DFT results

At the LDA level, Nb2Ge3 in I4/mmm (on the lattice of W2Ge3) shows a calculated energy gap of 0.00 eV.
At the HISS+SOC level, CdHg4Zn3Se8 in R3m shows a calculated E$_{g}$^dir of 0.736 eV.
At the r2SCAN level, Cd3 Mg4 S6 Se1 in R3m shows a calculated E$_{g}$^dir of 2.475 eV.
At the rev-vdW-DF2 level, Ge1 Mg2 Si3 Sr2 Zn2 in C2 (remark: doubtful: it includes the strain energy of another functional's geometry) shows a formation enthalpy of -0.37 eV atom⁻¹.